Simulation summary

Within r²SCAN, BaReO3 (Pm-3m) is found to have a density of 9.35 g/cm³ and a cohesive energy of 5.93 eV/atom.
Rb2PdS6 (Pccm) was studied in r²SCAN+rVV10, where its density equals 3.29 g/cm³ and its cohesive energy equals 3.32 eV/atom.
Within r²SCAN, Ir1 Li1 Ra1 (P63/mmc) is found to have a density of 9.54 g/cm³, an energy above competing phases of 319 meV/atom, a cohesive energy of 3.31 eV/atom and a states at Fermi level of 0.12 per eV per atom.
Within r²SCAN+rVV10, chalcopyrite TlCuS2 (I-42d) is found to have a density of 6.28 g/cm³, an energy above competing phases of 3 meV/atom, a cohesive energy of 3.47 eV/atom and a states at Fermi level of 0.02 per eV per atom. When TlCuS2 (I-42d) is measured, the density is 6.32 g/cm³ (chalcopyrite).
Ag1 C4 Li1 Mg1 (P2/c) was studied in r²SCAN, where its density equals 2.57 g/cm³, its energy above competing phases equals 508 meV/atom and its cohesive energy equals 4.81 eV/atom.
Within r²SCAN+U+rVV10, MnBr2 (P-1) is found to have a density of 4.50 g/cm³ and an energy above competing phases of 23 meV/atom. As measured, MnBr2 (P-3m1) has a density of 4.385 g/cm³ (298 K, specific gravity 25/4 C).
Within r²SCAN, K3Nb3O6(BO3)2 (P31m) is found to have a density of 3.82 g/cm³, an energy above competing phases of -12 meV/atom and a cohesive energy of 6.16 eV/atom.
bismuth tantalate (Cmc21) was studied in r²SCAN, where its density equals 9.04 g/cm³ and its cohesive energy equals 6.01 eV/atom. Measurements on BiTaO4 (phase not stated) find a density of 9.149 g/cm³ (from XRD lattice parameters).